Calculations on the splitting of an adsorbed H2 molecule into 2 H adatoms on O-precovered Ru(0001), O coverage 11.8 nm⁻² (1.02 nm² cell) with harmonic transition-state theory on optB88-vdW//rev-vdW-DF2 (remark: the same calculation in rev-vdW-DF2 missed its lab check on clean surfaces' barriers; a stray imaginary mode, so a lower structure may lie near) yield a base-10 logarithm of the forward reaction rate constant in s⁻¹ at 200 °C of 6.0, a base-10 logarithm of the forward reaction rate constant in s⁻¹ at 300 °C of 6.6 and a base-10 logarithm of the forward reaction rate constant in s⁻¹ at 400 °C of 7.1.
With harmonic transition-state theory on RPBE//rev-vdW-DF2, we obtain for CH2CHCCH2* → CH2CHCCH* + H* on Mo(110) a base-10 logarithm of the forward reaction rate constant in s⁻¹ at 200 °C of 11.0, a base-10 logarithm of the forward reaction rate constant in s⁻¹ at 300 °C of 11.4, a base-10 logarithm of the forward reaction rate constant in s⁻¹ at 400 °C of 11.7 and a log10 of the reverse rate constant in s⁻¹ at 300 °C, per site at unit coverages of 4.5.